We ran SOGGA on Cd substituting for Mg (12-fold site) in Mg8YAg4 (C2/m) (1 in 16) and found that its density of states within about 0.4 eV of the Fermi level is 0.489 states/eV per atom.